AlCo3Mn5Nb3 [P3m1], neutral point defect V(Nb) (next to 3 Al, 6 Co, 6 Mn and 1 Nb), 36-atom supercell by PBEsol → DOS near E_F (about ±0.4 eV) 1.201 states/eV per atom, spin polarization ratio near the Fermi energy -1.88 %, M_tot per cell 3.569 μB, highest spin moment of any atom 0.918 μB
Ru4YP2 [P42/mnm] by HSE12 → DOS near E_F (about ±0.4 eV) 0.457 states/eV per atom
Au2Pd2W [Cm] by MS-B86bl → DOS near E_F (about ±0.4 eV) 0.560 states/eV per atom
LaCuAuGe2 [I-4m2], neutral Au-on-La antisite, 25-atom cell by r2SCAN+SOC → DOS near E_F (about ±0.4 eV) 0.313 states/eV per atom
GaNiRh2Sc4 [R-3m], point defect Y(Sc) (next to 1 Ga, 3 Ni, 4 Rh and 6 Sc), on 1 of 16 sublattice sites by r2SCAN → DOS near E_F (about ±0.4 eV) 0.562 states/eV per atom
Z-phase CrNbN by BLYP → DOS near E_F (about ±0.4 eV) 0.397 states/eV per atom
CuNi4Co3 [P4mm], point defect Pt(Ni) (next to 4 Cu and 8 Ni), dopant: Pt, 25% by PBEsol → DOS near E_F (about ±0.4 eV) 1.192 states/eV per atom, spin polarization ratio near the Fermi energy -56.54 %, M_tot per cell 6.925 μB, highest spin moment of any atom 1.736 μB
Ca3LaY3Te8 [R-3m] by LDA → DOS near E_F (about ±0.4 eV) 0.292 states/eV per atom
Sn2InCu [P4/mmm] by HSEsol → DOS near E_F (about ±0.4 eV) 0.345 states/eV per atom
PtPS [P213], point defect Se(S), on 1 of 16 sublattice sites by HSE06 → DOS near E_F (about ±0.4 eV) 0.387 states/eV per atom
In5CrMg [P4/mmm], point defect Cu(Cr), on 1 of 4 sublattice sites by r2SCAN → DOS near E_F (about ±0.4 eV) 0.380 states/eV per atom, spin polarization ratio near the Fermi energy -2.55 %, M_tot per cell 3.549 μB, highest spin moment of any atom 3.694 μB
Sn2RhHf6 [P-62m], neutral point defect V(Sn), 27-atom supercell by BLYP → DOS near E_F (about ±0.4 eV) 0.933 states/eV per atom
Ti5C4N [R-3m], P substituting for C (site 2 of 2), 1 in 16 by r2SCAN → DOS near E_F (about ±0.4 eV) 0.245 states/eV per atom
CuNiLa2Ge4 [C2] by r2SCAN+rVV10+SOC → DOS near E_F (about ±0.4 eV) 0.334 states/eV per atom
Sn4Ru4Sr3 [I-43m] by MS-PBEl → DOS near E_F (about ±0.4 eV) 0.677 states/eV per atom
PbSnSi4CGe5 [R3] by r2SCAN → DOS near E_F (about ±0.4 eV) 0.148 states/eV per atom